Simulation summary

Task: estimate the BEEF-vdW result for CdGa₂ in I4/mmm, tetragonal.
Answer: near-Fermi-level density of states (DOS, window half-width ≈ 0.2 eV) 0.445 states/eV per atom and Fermi-surface average of v_F 11.28 10⁵ m/s

Q: What does PBEsol+SOC give for Mn₂C in Pnnm, orthorhombic?
A: The near-Fermi-level density of states (DOS, window half-width ≈ 0.2 eV) is 1.201 states/eV per atom, the highest spin magnetic moment among all atomic sites is 1.536 μ_B and the largest absolute orbital contribution to an atom's magnetic moment is 0.020 μ_B.

Experimentally, unstrained Fe (γ (fcc)) has an ordered moment of 0.7 μB (for Fe, precipitates in fcc copper, 1.5-4.6 K, neutron diffraction).
Task: estimate the PBEsol+SOC result for Fe in Fm3̄m, cubic (shear strain of +3.6% between the [001] and [110] directions).
Answer: near-Fermi-level density of states (DOS, window half-width ≈ 0.2 eV) 1.636 states/eV per atom, highest spin magnetic moment among all atomic sites 0.406 μ_B and largest absolute orbital contribution to an atom's magnetic moment 0.010 μ_B

Q: What does r2SCAN give for Al4NPSb2 in R3m?
A: The near-Fermi-level density of states (DOS, window half-width ≈ 0.2 eV) is 0.095 states/eV per atom.

Q: What does WC give for CdAl₂B₆ in P6/mmm, hexagonal?
A: The near-Fermi-level density of states (DOS, window half-width ≈ 0.2 eV) is 0.104 states/eV per atom.

Q: What does r2SCAN give for NbBAsO in P4/nmm, tetragonal?
A: The near-Fermi-level density of states (DOS, window half-width ≈ 0.2 eV) is 0.453 states/eV per atom.

Q: What does HSE06 give for Y5AuIn4 in P4/mmm?
A: The near-Fermi-level density of states (DOS, window half-width ≈ 0.2 eV) is 0.357 states/eV per atom.

Task: estimate the HSE06 result for CoMoAs2 in P63/mmc.
Answer: near-Fermi-level density of states (DOS, window half-width ≈ 0.2 eV) 0.362 states/eV per atom, Voigt–Reuss–Hill shear modulus 107.8 GPa, Young's modulus (Voigt–Reuss–Hill average) 273.1 GPa, elastic stiffness constant C11 295.6 GPa, elastic stiffness constant C12 130.2 GPa and elastic stiffness constant C13 144.2 GPa

Task: estimate the MS2 result for Ta₇Co in Pm3̄, cubic.
Answer: near-Fermi-level density of states (DOS, window half-width ≈ 0.2 eV) 0.973 states/eV per atom

Q: What does HISS give for B19 WIr (shear strain of +2.25% between the [001] and [100] directions)?
A: The near-Fermi-level density of states (DOS, window half-width ≈ 0.2 eV) is 0.473 states/eV per atom and the Fermi-surface average of v_F is 6.436 10⁵ m/s.

Q: What does rVV10 give for NbW₂Pt₂Al₄ in C222, orthorhombic (at 4 gigapascals)?
A: The near-Fermi-level density of states (DOS, window half-width ≈ 0.2 eV) is 0.689 states/eV per atom.

Task: estimate the r2SCAN result for NbMo5N3 in P3m1.
Answer: near-Fermi-level density of states (DOS, window half-width ≈ 0.2 eV) 0.519 states/eV per atom

Task: estimate the r2SCAN result for Nb₂VNi in Ama2, orthorhombic (uniaxial strain ∥ [010]: -0.8%).
Answer: near-Fermi-level density of states (DOS, window half-width ≈ 0.2 eV) 1.279 states/eV per atom, strain-induced change in total energy 0.583 meV per atom and applied uniaxial stress (σ > 0 for tension) -1.631 GPa

Task: estimate the r2SCAN result for HfNiGe in P4/nmm.
Answer: near-Fermi-level density of states (DOS, window half-width ≈ 0.2 eV) 0.413 states/eV per atom

Task: estimate the MS2 result for Nb₃Ru in Pm3̄n, cubic.
Answer: near-Fermi-level density of states (DOS, window half-width ≈ 0.2 eV) 0.685 states/eV per atom

Task: estimate the PBEsol result for SrCaPd₂In₄Si₂ in C2, monoclinic.
Answer: near-Fermi-level density of states (DOS, window half-width ≈ 0.2 eV) 0.285 states/eV per atom